Simulation summary

Within DFT-r2SCAN, a complex of added fluorine and a trivalent silicon center (back-bonded to three O) near the interface in SiO2-covered polar-face 4H-SiC (d = 4.6 Å into a-SiO2 from interface 1, 4H-SiC(0001) Si face / a-SiO2) (remark: one site in one model; the site was built around H, so may be tight; a lower structure may be missing; not checked against measurements) is found to have a ΔE_pass (molecular F2 reference, EF at 4H-SiC midgap, negative if exothermic) of -5.99 eV and a passivation reaction energy (negative if exothermic) from HF, releasing 1/2 H2 (Fermi level at mid-gap of 4H-SiC) of -3.17 eV.
O-deficient site (V_O) with added F close to the a-SiO2/a-InGaZnO4 interface (distance from interface 1 into the amorphous SiO2: 0.3 Å) was studied in HISS (remark: one site in one model; a nearby site is lower; a lower state of another sort isn't counted; not checked against measurements), where its passivation reaction energy referenced to F2 molecules, with the Fermi level at mid-gap of amorphous InGaZnO4 (negative = exothermic) equals -4.28 eV and its reaction energy for passivating the defect with HF and liberating 1/2 H2, Fermi level at the middle of the amorphous InGaZnO4 band gap (exothermic negative) equals -1.24 eV.
O-deficient site (V_O) with added F close to the a-HfO2/a-InGa3Zn2O8 interface (distance from interface 1 into the amorphous InGa3Zn2O8: 2.5 Å) was studied in DFT-r2SCAN (remark: one site in one model; includes a wider rearrangement of the stack; a lower structure may be missing; not checked against measurements), where its passivation reaction energy referenced to F2 molecules, with the Fermi level at mid-gap of amorphous InGa3Zn2O8 (negative = exothermic) equals -3.33 eV and its reaction energy for passivating the defect with HF and liberating 1/2 H2, Fermi level at the middle of the amorphous InGa3Zn2O8 band gap (exothermic negative) equals -0.52 eV.